DFT results

solid Sn(C9H16NS2)2(C4H9)2 (C9H16NS2 has SMILES CCN(C(=S)[S-])C1CCCCC1, C4H9 has SMILES [CH2-]CCC), disordered molecular crystal modeled as ordered, space group P-1, 2 formula units in the primitive cell by PBE0-D4//rev-vdW-DF2 (remark: the same calculation in rev-vdW-DF2 missed its lab check on differences between like compounds) -> magnitude of the static lattice energy (vibrations neglected) 179.2 kJ mol⁻¹, enthalpy of sublimation at 298 K, estimated as the static sublimation energy minus 2RT 174.2 kJ mol⁻¹, DFT-D4 dispersion term in the electronic sublimation energy 202.0 kJ mol⁻¹
Ge (Fd-3m) with Te on 1.56% of the Ge sites (6.8×10²⁰ cm⁻³), periodic array of neutral dopants, at the undoped r2SCAN lattice, no spin-orbit coupling, conduction band edge taken at L by HSE06 on r2SCAN geometries (remark: this method missed its lab check; the band edge that is followed isn't the host's outermost in this method) -> calculated bandgap shift upon doping, measured between the host-like band edges -0.049 eV
amorphous InGaZnO4 of low density (4.75 g/cm³), O atom (bonded to 3 In and 1 Ga at 1.97 to 2.31 Å), defect-free, quenched sample 7 by r2SCAN (remark: such values missed their lab check; a learned potential made the glass) -> oxygen-17 quadrupolar coupling C_Q 2.15 MHz, asymmetry parameter η of the electric field gradient tensor 0.84
Si2Cl6 adsorbed on chlorinated m-HfO2(-111) (2.3 nm⁻² terminal Cl, 6.9 nm⁻² bridging Cl), molecular adsorption, coverage 0.76 nm⁻² by RPBE-D3//r2SCAN+rVV10 (remark: not checked against measurements) -> adsorption energy (negative if bound) -0.42 eV
gaseous SiH2(iPr), name: dihydrido(isopropyl)silicon by ωB97M-V//ωB97X-D3(BJ) -> positive-ion energy change on relaxing from the neutral's geometry -1.07 eV, energy of the relaxed anion relative to the anion at the neutral geometry -0.50 eV
Al-terminated CsCl-type NiAl(100) with one surface Al vacancy per cell, 131 Å² surface cell by r2SCAN + Boltzmann transport (remark: this method missed its lab check on pure metals) -> diffuse scattering fraction 1 - p (0 for specular scattering) 0.279, (ρ − ρ_bulk)·d per surface of a thick film 3.17 μΩ cm nm, diffuse surface scattering cross section per defect 33.6 Å², Δ(ρt) relative to the clean surface, per defect per nm² 3.83 μΩ cm nm
amorphous gallium zinc oxide with an atomic Ga:Zn ratio of 1:2, Zn atom (bonded to 4 O; 3.46 Å from the defect) at an O vacancy holding one H (charge -1; as H on metal; the missing O was bonded to 2 Ga and 1 Zn; nearest metals Ga at 1.6 Å, Ga at 1.7 Å, Zn at 2.1 Å, Zn at 2.6 Å and Zn at 3.5 Å) by HSE06 on r2SCAN geometries (remark: such values missed their lab check; a learned potential made the glass; metals trap two of the electrons, and in HSE06 such forms are almost never as stable as charge +1) -> ⁶⁷Zn quadrupolar coupling constant C_Q -24.9 MHz
a rearranged form of bare β-Ga2O3(010), after replacing 5.1 O per nm² by 2 Br each, 1.37 nm² cell by rev-vdW-DF2//r2SCAN+rVV10 (remark: a rebuilt layer, which a real surface needn't reach) -> ΔV_vac relative to the unmodified surface, referenced to the bulk-like potential in the slab interior -0.02 eV